Simulation summary

r2SCAN run on ZrO2 (zirconia), film, in (010) orientation,, thickness ≈ 10 Å, S substituted for the outermost O finished: VBM depth below vacuum = 7.25 eV
PBEsol run on RhNiAs in P4/nmm finished: D(E) averaged from about 0.4 eV below to about 0.4 eV above E_F = 0.251 states/eV per atom